- heavily selenium-doped β-Ga2O3 (C2/m) with dopants occupying 4.17% of the gallium sites (1.6×10²¹ atoms/cm³), neutral dopant in a periodic supercell, site coordinated by 4 O, undoped r2SCAN lattice parameters, C_s site symmetry, without SOC: LAK on r²SCAN geometries (remark: not checked against measurements; another form is close in energy, and other methods may prefer it) Se contribution to the conduction band minimum 2.0 %, CBM spin splitting (minority − majority) 0.020 eV